Simulation summary

Task: estimate the HSE06 result for wurtzite-derived N₂TiZn.
Answer: calculated minimum vertical band gap 4.002 eV

Task: estimate the MACE-MPA-0 (machine-learned potential) result for Ba₂CdO₃ [Pnma].
Answer: cell volume per atom 19 A^3/atom

Task: estimate the r²SCAN result for GeO₆Si₂ [C222] (-0.8% biaxial strain in the (001) plane).
Answer: longest Si bond length in the first coordination shell 1.611 Å and strain perpendicular to the (001) plane 0.972 %

Q: What does PBEsol give for AlPbY₄Zn₄ [P4/m] (-2.4% biaxial strain in the (100) plane, other dimensions held)?
A: The N(E) within ~0.2 eV of EF is 0.677 states/eV per atom, the energy relative to the unstrained structure is 14.25 meV/atom and the average in-plane normal stress (+ tensile, − compressive) is -4.583 GPa.

Task: estimate the rVV10 result for F₃Kr [P2₁/c] (at 0.5 GPa) (remark: without LO-TO splitting).
Answer: highest-frequency Γ mode without LO–TO splitting 550 cm⁻¹

Task: estimate the r²SCAN result for Fe₄ReV [F4̄3m] (-1% biaxial strain in the (001) plane) (remark: doubtful).
Answer: cell volume per atom 12 A^3/atom

Task: estimate the MS0 result for Ca₂KPb₂Rb₃ [Pm] (+1% biaxial strain in the (100) plane).
Answer: calculated E_gap 0.0 eV

Q: What does HSE06 give for In₃PSb₂ [P4/mmm]?
A: The N(E) within ~0.2 eV of EF is 0.404 states/eV per atom.

Q: What does r²SCAN+rVV10 give for MgO₆SiY₂ [R3̄]?
A: The average electron effective mass is 1.20 m0.

Q: What does LDA give for AsSc₄Se₄ [C2/m]?
A: The ΔHf is -1.8 eV per atom.

Q: What does rVV10 give for Ge₄H₁₁NO₂Te [Pmn2₁]?
A: The ΔHf is 0.0 eV per atom.

Task: estimate the PBEsol result for YCo2Ge2 [I4/mmm].
Answer: cell volume per atom 15 A^3/atom

Task: estimate the GLLB-SC result for BeSSe₃Zn₃ [Cm].
Answer: direction-averaged hole mass mh (harmonic mean) 0.353 m0

Task: estimate the r²SCAN+rVV10 result for C4Br6 [C2/m].
Answer: average electron effective mass 1.80 m0

Task: estimate the r²SCAN result for Hg₃Mg₂O₆Zn [C2/m].
Answer: direction-averaged hole mass mh (harmonic mean) 1.752 m0, G_Hill 26.35 GPa, Young's modulus E in the Hill approximation 73.25 GPa, Poisson's ratio (Hill) 0.390 and longitudinal wave velocity of the polycrystalline aggregate 4.167 km/s

Q: What does PBEsol give for HNaSe [Cc]?
A: The 50th-percentile optical transition energy is 6.663 eV.

Q: What does BEEF-vdW give for In₅Sc₃ [Cmmm]?
A: The N(E) within ~0.2 eV of EF is 0.623 states/eV per atom.

Q: What does PBEsol give for MgNi₂O₄ [I4₁/a] (spins alternating (001) planes)?
A: The lattice constant a is 5.853 Å, the c lattice constant is 8.043 Å, the density is 4.957 g/cm³ and the mean distance to the closest neighbouring atom is 1.882 Å.

Q: What does rev-vdW-DF2 give for Br₆CuRu [C2/m]?
A: The magnetic moment per atom is 0.1 Bohr magnetons per atom.

Task: estimate the rev-vdW-DF2 result for Al₂Ga₂In₂SeTe₅ [Cm] (+3% uniaxial strain along [010]).
Answer: calculated minimum vertical band gap 0.490 eV

Q: What does r²SCAN+rVV10 give for AlCuOSe [P4/nmm] (at 2 GPa)?
A: The calculated E_gap is 0.0 eV.

Task: estimate the PBEsol+D3 result for AuRbSe₂Te [C2/c].
Answer: cell volume per atom 28 A^3/atom

Task: estimate the rSCAN result for CaCl₄Ge [C2/m].
Answer: direction-averaged hole mass mh (harmonic mean) 1.177 m0

Q: What does PBEsol give for MnNi₆Zr [P4/mmm]?
A: The magnetic moment per atom is 0.5 Bohr magnetons per atom.